DFT results

[r2SCAN] V₂FeBaAgNaO₈ [P3m1]: cell parameter a = 5.495 Å, c lattice constant = 6.922 Å, D_calc = 5.081 g/cc, avg. NN distance rNN = 1.893 Å
[r²SCAN+D3(BJ)] C12H8AuN5O3 [C2], +0.75% biaxial strain in the (001) plane: cell parameter a = 26.37 Å, lattice constant b = 7.054 Å, c lattice constant = 3.548 Å, D_calc = 2.358 g/cc, avg. NN distance rNN = 1.188 Å, minimum first-shell distance around C = 1.081 Å
[r2SCAN] PtMo₃B₄ [Pmmm], under uniaxial strain of +1.5% in the [100] direction: cell parameter a = 3.114 Å, lattice constant b = 3.185 Å, c lattice constant = 8.439 Å, D_calc = 10.44 g/cc, avg. NN distance rNN = 2.069 Å, minimum first-shell distance around Pt = 2.344 Å
[r2SCAN] NbNi2Al8 [Immm], +4.5% biaxial strain in the (100) plane: cell parameter a = 3.707 Å, lattice constant b = 7.493 Å, c lattice constant = 12.30 Å, D_calc = 4.142 g/cc, avg. NN distance rNN = 2.590 Å, minimum first-shell distance around Ni = 2.529 Å